Task: estimate the rev-vdW-DF2 result for LiYI2Br2 (P2/m).
Answer: formation energy referenced to the P2/m phases of LiYI4 and LiYBr4 3.758 meV/atom